DFT results

We ran r2SCAN on Pb3Sn2Se4Te (R3m, rhombohedral) (applied [0001]–[1-100] shear of +6.75%) (remark: without LO-TO splitting) and found that its highest zone-center phonon frequency is 164 cm⁻¹.
When K3Hf2ZrTe6 (Cm, monoclinic) is calculated with MACE-MPA-0 (machine-learned potential), the formation energy is -0.93 eV per atom.